DFT results

* strontium titanate (100) (Pm$\bar{3}$m) with a tetracalcium trialuminate (100) (I$\bar{4}$3m) overlayer: r2SCAN+rVV10 with HSE06 band edges band offset VBM(Ca$_{4}$Al$_{6}$O$_{13}$) − VBM(SrTiO$_{3}$) -0.923 eV, band offset CBM(Ca$_{4}$Al$_{6}$O$_{13}$) − CBM(SrTiO$_{3}$) 1.34 eV